## Fe₂Co₂PdNi₃ (Pmm2), +3% biaxial strain in the (001) plane, other dimensions held
DFT-PBE results
total magnetic moment per atom: 1.4 Bohr magnetons per atom

## InS (I4/mcm), at 2 GPa
DFT-r2SCAN results
unit-cell parameter a: 7.686 Å
unit cell dimension c: 6.541 Å
ρ: 5.050 g/cm³
average nearest-neighbor distance ⟨d_NN⟩: 2.681 Å
average distance from the In site to its first coordination shell: 3.228 Å
experimental value: InS (Pnnm) at ambient pressure: density = 5.18 g/cm³

## MoGeSi (I4mm), -1.5% biaxial strain in the (001) plane
DFT-PBEsol results
average volume per atom: 14 A^3/atom

## rock-salt CaSe
DFT (LDA) results
mean electronic dielectric constant ε_∞: 6.039
orientationally averaged refractive index in the long-wavelength limit: 2.457
optical birefringence (extraordinary minus ordinary): 0.000
experimental value: electronic permittivity = 5.1 (rock-salt), refractive index = 2.274 (B1, at 589 nm)

## SnHgSeTe (R3m)
r²SCAN+rVV10+SOC results
average DOS within approximately ±0.2 eV of the Fermi level: 0.408 states/eV per atom
mean Fermi velocity ⟨v_F⟩: 6.786 10⁵ m/s

## CdHgS2 (P3m1)
DFT-PBEsol results
remark: doubtful: the gap is so narrow that the bands may be crossed or inverted
computed E_gap: 0.1 eV

## Mn₃HgOF₆ (P6₃mc)
DFT-r2SCAN results
total magnetic moment per atom: 0.0 Bohr magnetons per atom

## MnCd (Pm-3m)
DFT-PBE results
average DOS within approximately ±0.4 eV of the Fermi level: 0.649 states/eV per atom
frequency of the highest optical mode at Γ in the computed cell: 185.4 cm-1
largest local magnetic moment (spin contribution): 3.732 μ_B